rhombohedral gadolinium oxide fluoride, neutral point defect Gdᵢ, 24 atoms/cell
functional: DFT (PBEsol)
total magnetic moment per cell: 64 μ_B
maximum atom-resolved spin moment: 7.203 μ_B

BaSrHfZrO6 (P4/mmm), Sb substituting for Zr, 1 in 4
functional: DFT (PBEsol)
remark: doubtful
total magnetic moment per cell: 0.112 μ_B
maximum atom-resolved spin moment: 0.032 μ_B

Na₂CrO₄ (sodium chromate(VI)) (Cmcm, orthorhombic), point defect N_O (3-fold site), dopant: N, 12.5%
functional: DFT (PBEsol)
total magnetic moment per cell: 1 μ_B
maximum atom-resolved spin moment: 0.462 μ_B

In₄TeSe₂S (P3m1, trigonal), point defect Br_S, 1 of 4 replaced
functional: PBE+D3(BJ)
remark: doubtful
total magnetic moment per cell: 0.110 μ_B
maximum atom-resolved spin moment: 0.006 μ_B

ScInAl4N6 (Cm), Cd substituting for Al (site 2 of 2), 25% Cd
functional: DFT (LDA)
remark: doubtful
total magnetic moment per cell: 0.354 μ_B
maximum atom-resolved spin moment: 0.093 μ_B

Ge₃Si₃N₈ (Cc, monoclinic), point defect In_Ge (site 1 of 3), 1 of 6 replaced
functional: DFT (r2SCAN)
remark: doubtful
total magnetic moment per cell: 0.494 μ_B
maximum atom-resolved spin moment: 0.175 μ_B

Mo2SeTe3 (P3m1), Bi substituting for Mo (next to 6 Te), under -2.25% of biaxial strain in the (0001) plane, 1 in 8
functional: DFT (LDA)
remark: doubtful
total magnetic moment per cell: 0.139 μ_B
maximum atom-resolved spin moment: 0.029 μ_B

SnGe3Si2N8 (Pm), B substituting for Ge (site 1 of 3), 1 in 6
functional: DFT (PBEsol)
remark: doubtful
total magnetic moment per cell: 0.412 μ_B
maximum atom-resolved spin moment: 0.091 μ_B

HfSiC₂ (R3m, rhombohedral), point defect Bi_Hf, +2.25% biaxial strain in the (0001) plane (indexed on the ordered cell), 1 in 7
functional: DFT (LDA)
remark: doubtful
total magnetic moment per cell: 0.001 μ_B
maximum atom-resolved spin moment: 0.000 μ_B

Ti₃HfO₈ (P2, monoclinic), point defect F_O (site 3 of 4), dopant: F, 12.5%
functional: DFT (r2SCAN)
total magnetic moment per cell: 1 μ_B
maximum atom-resolved spin moment: 0.497 μ_B

Si₂N₂O (disilicon dinitride oxide) (Cmc2₁, orthorhombic), point defect Ga_Si, dopant: Ga, 12.5%
functional: DFT (PBEsol)
remark: doubtful: the moment doesn't fit the electron count, so bands are partly filled on this k-mesh
total magnetic moment per cell: 0.886 μ_B
maximum atom-resolved spin moment: 0.167 μ_B

InAlCdTe₄ (I4̄, tetragonal), neutral point defect Vac_Cd, 35 atoms/cell
functional: DFT (PBEsol)
remark: doubtful
total magnetic moment per cell: 0.000 μ_B